DFT-r2SCAN run on Zr2SiAs3 (P-4m2) finished: density = 6.49 g/cm³, energy relative to the most stable decomposition products = 32 meV per atom, cohesive energy = 5.00 eV per atom, N(EF) = 0.27 per eV per atom